Cl₈Mn₃Tl₂ (C2/m, #12) was studied in hybrid DFT (HSE06), where its calculated band gap equals 4.75 eV.
Ca₅Sr₇ (Cmmm, #65) was studied in DFT (r2SCAN), where its plasma frequency ωp equals 1.70 eV, its root-mean-square Fermi velocity equals 3.76 ×10⁵ m/s, its resistivity–mean free path product (ρλ) equals 75.0 ×10⁻¹⁶ Ω m², its ωp,min equals 1.59 eV, its maximum plasma frequency equals 1.75 eV and its ρ0λ along the best axis equals 70.7 ×10⁻¹⁶ Ω m².
Ho₂Rb₃S₆Y (C2/m, #12) was studied in r2SCAN+rVV10, where its avg. Bader vol. (Rb) equals 26.9 Å^3, its avg. Bader vol. (Ho) equals 15.4 Å^3, its avg. Bader vol. (Y) equals 14.6 Å^3 and its avg. Bader vol. (S) equals 32.4 Å^3.
Within DFT (r2SCAN), LaBiSnO6 (P-31c) is found to have an ab-plane hole mass of 4.2 m_e and a hole effective mass along c of 3.3 m_e.
Within DFT (r2SCAN), Ga₂Mg₁₂Pd₅ (C2/m, #12) is found to have a DOS at the Fermi level of 0.32 per eV per atom.
B₂Ge₂O₈Sr (Pnma, #62) was studied in DFT (r2SCAN), where its hull distance equals 6 meV/atom, its E_coh equals 5.85 eV atom⁻¹ and its D_calc equals 4.13 g cm⁻³.
Within DFT (r2SCAN), MoNb₆Rh (I4/mmm, #139) is found to have a plasma frequency ωp of 5.58 eV, a root-mean-square Fermi velocity of 5.76 ×10⁵ m/s, a resistivity–mean free path product (ρλ) of 10.0 ×10⁻¹⁶ Ω m², an ωp,min of 4.41 eV, a maximum plasma frequency of 6.08 eV and a ρ0λ along the best axis of 8.45 ×10⁻¹⁶ Ω m².
AuCoSe₂ (R3̄m, #166) was studied in DFT (r2SCAN), where its elastic modulus c11 equals 136 GPa, its elastic modulus c12 equals 44.3 GPa, its elastic modulus c13 equals 59.4 GPa, its elastic modulus c33 equals 308 GPa, its elastic modulus c44 equals 15.9 GPa and its elastic modulus c14 equals 0.4 GPa.
Na₃NdTe₆Tm₂ (C2/m, #12) was studied in r2SCAN+rVV10 shifted to the HSE06 gap, where its long-wavelength limit of the optical refractive index n∞ equals 2.62, its electronic contribution to the dielectric constant equals 6.86, its refractive index at a wavelength of 589 nm equals 2.95, its static electronic birefringence equals 0.177, its birefringence value (Δn) at λ = 589 nm equals 0.322 and its direct absorption edge (α = 1 μm⁻¹) equals 2.83 eV.
BiF₅Sn (C2/c, #15) was studied in r2SCAN shifted to the HSE06 gap+SOC, where its direct absorption edge (α = 1 μm⁻¹) equals 3.34 eV, its calculated optical absorption onset relative to Eg equals 0.01 eV, its direct absorption edge (α = 10 μm⁻¹) equals 3.81 eV, its linear absorption coefficient (direct transitions, 589 nm) equals 0.00 per μm and its limiting efficiency of a 0.5-micrometre-thick solar cell based on the direct absorption spectrum equals 2.0 %.
Within DFT (r2SCAN), BiPd₆Se (R3̄m, #166) is found to have a L* value of 78, an a* value of 0.00, a b* of 3 and a chroma (C*ab) of 3.
Within DFT (r2SCAN), NbVW (Imma, #74) is found to have a calculated band gap of 0.00 eV.